First-principles data

We ran r²SCAN on a neutral Y_Sc center (8-fold site) in Ir5Sc4Y (space group P4/mmm, #123) (periodic cell with 40 atoms) and found that its average nearest-neighbor outward relaxation at the defect site is 0.064 Å and its maximum atomic displacement in the host lattice is 0.065 Å.